Pb3Si3N8 (R3) / PET-MAD-S 1.6 (machine-learned potential) / C44 46.71 GPa / Poisson's ratio from the Hill-averaged bulk and shear moduli 0.356 / polycrystalline longitudinal sound velocity 5.255 km s⁻¹ / aggregate shear-wave velocity VS 2.487 km s⁻¹ / elastic Debye temperature θD 354.8 K
PtNi7Ge7Si (Cm) / SevenNet-0 (machine-learned potential) / lowest optical phonon frequency at Γ (imaginary shown as negative) 42.08 cm⁻¹
YInN2 (P3m1) / LDA (remark: doubtful) / static εr 13.7
InGa2N3 (P3m1), +2.4% uniaxial strain along [1-100] / PBEsol / average transverse strain -0.620 %
Pt4Au3Ag2Sn3 (P-3m1), at 6 GPa / PBEsol / volume strain εV -3.652 %
YPdCd (F-43m) / LDA / formation enthalpy -0.57 eV per atom
tetragonal K2SnCl6, +3% uniaxial strain along [001], other dimensions held / PBE0@PBE / calculated bandgap 4.94 eV
Zn2PCl (P3m1) / PET-OMAD-S+D3(BJ) (machine-learned potential) (remark: without LO-TO splitting) / highest optical phonon frequency at Γ 381 cm⁻¹
La2YLuO6 (P3m1) / PBE / electron effective mass m* 1.67 m0
Cu2S (P4_32_12), -1% uniaxial strain along [110] / LDA / electron effective mass m* 0.25 m0
Li4PdCdAl2 (R3m) / PET-OMAD-S (machine-learned potential) / lowest optical phonon frequency at Γ (imaginary shown as negative) 77.80 cm⁻¹
YNbCoAu (Amm2), +0.75% uniaxial strain along [001] / PBEsol / volume per atom 18.2 A^3/atom